First-principles data

Q: What does r2SCAN give for CdGa4Sb4S (space group R3m)?
A: The G is 31 GPa and the E is 78 GPa.

Q: What does r2SCAN give for SrZnSnSe4 (space group Ama2)?
A: The G is 19 GPa and the E is 47 GPa.

Task: estimate the r2SCAN+D4 result for GeSb2Se4 (space group R3m).
Answer: G 21 GPa and E 53 GPa

Q: What does r2SCAN give for Al4As2O9 (space group Pbam)?
A: The G is 81 GPa and the E is 199 GPa.